{"compound": "dissociation of adsorbed Ni(CH₂CHCH₂)₂ into Ni(CH₂CHCH₂)(CH₂CHCH)* and H* on Si-terminated NiSi₂(111) bearing 2.6 N(CH₃)₂ per nm²", "system": "1.15 nm² cell", "method": "harmonic transition-state theory on r²SCAN+rVV10//rev-vdW-DF2", "remark": "the same calculation in rev-vdW-DF2 missed its lab check on clean surfaces' barriers; may be too fast, as any rise to the separated fragments isn't counted", "log10 of the forward rate coefficient in s⁻¹ at 200 °C": 1.8, "log10 of the forward rate coefficient in s⁻¹ at 300 °C": 3.7, "log10 of the forward rate coefficient in s⁻¹ at 400 °C": 5.1, "decadic logarithm of the reactive sticking coefficient at 300 °C in the absence of blocking by the layer": 0.0}
{"compound": "cluster of 3 antimony atoms on adsorbate-free CoSi₂(111) whose surface is a Si-Co-Si trilayer", "system": "lowest flat-lying form", "method": "r²SCAN+rVV10", "smallest Sb-Sb separation within the cluster [angstrom]": 3.05, "distance to the nearest surface Co atom [angstrom]": 2.56, "Q_Bader of the cluster [e]": 0.43, "net spin magnetisation of the cluster by Hirshfeld partitioning [μ_B]": 0.0, "energy to detach the cluster from the support with its shape held frozen (positive if bound) [eV]": 7.13}
{"compound": "Ta at the Σ7 (111) twist grain boundary in fcc Cu", "system": "substituting for Cu, 2.58 solute atoms per nm²", "method": "r2SCAN", "remark": "the solute changed the boundary's structure", "minimum Ta–Cu separation [angstrom]": 2.42, "Ta solute Bader net charge [e]": 1.25, "extra boundary-normal displacement of the grains compared with the clean boundary (positive = expansion) [angstrom]": 0.10}
{"compound": "dangling bond on nitrogen bridging two silicon atoms, with chlorine introduced, near the interface of a Si₄O₅N₂ film on (001)-oriented Si", "system": "4.5 Å into the amorphous Si4O5N2 from interface 2", "method": "r2SCAN", "remark": "one site in one model; the site was built around H, so may be tight; a lower structure may be missing; not checked against measurements", "binding energy relative to an isolated Cl atom with the Fermi level at the Si valence band maximum (positive = bound) [eV]": 1.83, "binding energy relative to an isolated Cl atom with the Fermi level at Si midgap (positive = bound) [eV]": 1.45, "BE relative to gas-phase atomic Cl (EC − EF = 0 in Si, positive = favorable binding) [eV]": 1.07}
{"compound": "loss of one H atom from adsorbed HCOOH to the Ir(211) surface, leaving COOH* and H*, at a CO precoverage of 9.1 per nm²", "system": "1.09 nm² cell", "method": "harmonic transition-state theory on rev-vdW-DF2", "remark": "this method missed its lab check on clean surfaces' barriers; any barrier to entering the layer is left out", "decadic logarithm of the reactive sticking coefficient at 300 °C in the absence of blocking by the layer": -5.6}
{"compound": "HfZrO4", "space_group": "Pc", "system": "Si on Hf's site next to a vacancy of O, on the O site with 2 Hf + 1 Zr neighbours at a mean 2.11 Å, net spin 1 μB at charge -1 and 0 μB at charge -2", "method": "HSE06", "remark": "it has rearranged away from the named sites; the host also self-traps holes; such values missed their lab check", "spectral width of the emission at T = 0 K (h⁺ capture, initial q = -2) [eV]": 0.48}
{"compound": "CaO:Be (rock salt, 4 Be_Ca in 16 f.u.)", "system": "one quasi-random cell, stress-free, space group P1, pseudocubic axes a ≤ b ≤ c", "method": "PBEsol on r²SCAN+rVV10 geometries", "remark": "not checked against measurements", "a-axis Born effective charge averaged over the Be atoms [e]": 1.73, "average Born effective charge of Be along the b axis [e]": 1.73, "mean cc component of the Born effective charge tensor of Be [e]": 1.47, "a-axis Born effective charge averaged over the Ca atoms [e]": 2.31, "average Born effective charge of Ca along the b axis [e]": 2.33, "mean cc component of the Born effective charge tensor of Ca [e]": 2.32}
{"compound": "a-InGaZnO (In:Ga:Zn = 1:3:2)", "system": "Ga atom (neighbours O at 1.84, 1.87, 1.89 and 2.09 Å; H at 1.77 Å; nearest metal Zn at 2.93 Å; 1.77 Å from the defect) at interstitial H (charge -1; as H on metal; nearest metals Ga at 1.8 Å, In at 1.9 Å, Ga at 3.1 Å, Ga at 3.3 Å and Ga at 3.3 Å)", "method": "HSE06 ΔSCF on r²SCAN geometries", "remark": "not checked against measurements; a learned potential made the glass; usually not the lowest form at this charge; includes a lasting rearrangement of the glass; without the cell's charged background, about 0.2 eV higher per unit of positive charge", "core-electron binding energy shift ΔCEBE of Ga 2p from the Ga mean in the defect-free film [eV]": 0.05}
{"compound": "breaking of the Si-N bond of the SiN_x model cluster SiH(OH)₂-NHSiH₃ by the HF/H₃O⁺ pair in water", "system": "3 further explicit waters, etchant at 1 mol/L, its parts already together, associative path", "method": "ωB97M-V/SMD//B3LYP-D4", "remark": "this method missed its lab check", "G_rel of the reactant complex (RC) at 25 °C, with the infinitely separated reactants set to zero [kJ mol⁻¹]": 14.8}
{"compound": "hydroxylated m-HfO₂(1̄11) surface with terminal OH, bridging OH and H₂O coverages of 2.3, 2.3 and 2.3 nm⁻²", "system": "reacted XeF2 (split into Xe (with no bond to the surface) and 2 × F (on Hf)), coverage 0.76 per nm²", "method": "r²SCAN on r²SCAN+rVV10 geometries", "remark": "other products may be lower", "vacuum level with the adsorbate relative to that of the adsorbate-free surface [eV]": 0.07}
{"compound": "HfSiO4", "space_group": "I41/amd", "system": "P on Si's site, charge -1, atom: O with 1 P at 1.57 Å and 2 Hf at 2.20 to 2.24 Å, 1.6 Å from the defect", "method": "PBEsol ΔSCF on r²SCAN geometries", "remark": "such values missed their lab check", "ΔEB(O 1s) relative to the perfect crystal [eV]": 0.21}
{"compound": "w-Zn₀.₆₇Mg₀.₃₃O with 4.17% Si and 4.17% compensating vacancies on the cation sublattice", "system": "stress-free, one quasi-random Zn28Mg16Si2O48 cell", "method": "r²SCAN+rVV10", "mean Bader charge on Zn atoms [e]": 1.28, "mean Bader charge on Mg atoms [e]": 1.74, "mean Bader charge on Si atoms [e]": 3.30, "mean Bader charge on O atoms [e]": -1.46}
{"compound": "α-cristobalite SiO₂(101) surface with 4.9 single silanol groups per nm²", "system": "band of the O-H stretch of weakly hydrogen-bonded OH bonded to Si (one mode per cell) at the reacting site after the step O-HfCl3* + Me2NNH2 → O-HfCl2(NHNMe2)* + HCl (earlier: HfCl4 binds at O-H and loses Cl as HCl), 1.6 nm² cell", "method": "rev-vdW-DF2", "remark": "not checked against measurements; the product may have lower forms", "surface-normal component of the infrared intensity per cell [km/mol]": 4.6}
{"compound": "hydroxylated (1̄11) surface of monoclinic ZrO₂ with 4.5 bridging OH groups per nm²", "system": "surface Zr atom (bonded to 6 O, and to C of the adsorbate; 1.8 Å below the adsorbate-free surface's top heavy atom) beside reacted CF2 (split into CHFO (with OH from the slab, on Zr) and F (on Zr)), coverage 0.75 per nm²", "method": "r²SCAN ΔSCF on r²SCAN+rVV10 geometries", "remark": "its lab check passed, but had no case like this; its calibration, in a metal, may not carry over; other products may be lower; less sure for a transition metal in a compound", "Zr 3d5/2 binding energy (referenced to the vacuum level of the adsorbate-free surface, calibrated to one measured line) [eV]": 186.08}
{"compound": "reaction Ta(cyclo[CCHCHCHCH])(Cp)* → Ta(Cp)* + cyclo[CCHCHCHCH]* on N-terminated ε-TaN(10-11)", "method": "harmonic transition-state theory on optB88-vdW//rev-vdW-DF2", "remark": "the same calculation in rev-vdW-DF2 missed its lab check on barriers; a much lower path may exist", "base-10 logarithm of the per-site reverse rate constant in s⁻¹ at 300 °C and unit coverages": 1.9}
{"compound": "zinc-blende BN", "system": "C substitutional on B complexed with an O substitutional on N, charge -1, spin 1/2, about Cs symmetry, nucleus: B with 1 O at 1.52 Å, 2 N at 1.57 Å and 1 C at 1.58 Å, 1.58 Å from the atom with the most spin", "method": "HSE06", "remark": "in a test radical the isotropic part was over 25% off the all-electron value", "A(¹¹B) principal value (smallest in magnitude) [MHz]": -11.4, "intermediate-magnitude principal value of the ¹¹B hyperfine tensor [MHz]": -14.1, "largest-magnitude principal value of A(¹¹B) [MHz]": -17.2, "core-polarization contribution to the ¹¹B isotropic hyperfine coupling constant [MHz]": 2.38}